Computed values

With rSCAN, we obtain for Ba2TiPdO6 (space group Fm-3m) (remark: doubtful) an orientationally averaged effective hole mass (harmonic average) of 2.950 m_0.
Calculations on Hf3Si2 (space group P4/mbm) with AM05 yield a density of states within about 0.2 eV of the Fermi energy of 0.706 states/eV per atom.
Calculations on Zr2InZn (space group P4/mmm) with HSE06 (remark: without LO-TO splitting) yield a highest-frequency Γ mode without LO–TO splitting of 194 cm-1.
Calculations on Au2ZnGeTe4 (space group I-4) with PET-OMat-S (machine-learned potential) (remark: without LO-TO splitting) yield a highest-frequency Γ mode without LO–TO splitting of 191 cm-1.
With PBEsol, we obtain for LiScAuTl (space group F-43m) a volume of 18 Å3/atom.
Calculations on ordered CdCuAs0.75P0.25 (space group I4mm) with PET-OMAD-S (machine-learned potential) yield an incompressibility of 84 GPa.
Calculations on WO3 (tungsten(VI) oxide) (space group P-421m) (biaxial ε∥ = -1.5%, (001) plane) with B3LYP (remark: without LO-TO splitting) yield a highest-frequency Γ mode without LO–TO splitting of 1081 cm-1.
With PBEsol, we obtain for Nb3Sb (space group Pm-3n) (at 4 GPa) a Voigt–Reuss–Hill shear modulus of 97.11 GPa, a Hill Young's modulus EH of 251.7 GPa, an elastic constant C11 of 367.9 GPa, an elastic constant C12 of 124.5 GPa, an elastic constant C44 of 83.45 GPa and a Poisson's ratio (Hill) of 0.296.